According to PBEsol, hexagonal Pt₂Sc₃Sn₃ (P6̄2m) has a lowest zone-centre optic mode frequency (negative when imaginary) of 79.51 1/cm. According to PBEsol, tetragonal As₂BaCrNi (I4̄m2) ((100) plane strained biaxially by +3.6%, remaining dimensions unchanged) has a lowest zone-centre optic mode frequency (negative when imaginary) of 70.71 1/cm. According to PBEsol, Pb3SrNb2O9 (P-3m1) (on the lattice of Ba3SrNb2O9) has a lowest zone-centre optic mode frequency (negative when imaginary) of -151.5 1/cm. At the HSEsol level, Pt5In (P-62m) shows a lowest zone-centre optic mode frequency (negative when imaginary) of 50.51 1/cm. According to r2SCAN, zeta′-Au₅Sn (under 20 GPa pressure) has a lowest zone-centre optic mode frequency (negative when imaginary) of 53.70 1/cm. According to r²SCAN+D3(BJ), Na2Bi2O2SSe (P4mm) has a lowest zone-centre optic mode frequency (negative when imaginary) of -28.22 1/cm. At the HSE06 level, tetragonal AgCuTi (I4mm) shows a lowest zone-centre optic mode frequency (negative when imaginary) of 167.2 1/cm. At the r2SCAN level, Ba3In2O6 (I4/mmm) (-1% uniaxial strain along [110]) shows a lowest zone-centre optic mode frequency (negative when imaginary) of 59.12 1/cm, a mean electronic dielectric constant ε_∞ of 4.220 and a directionally averaged long-wavelength refractive index of 2.054.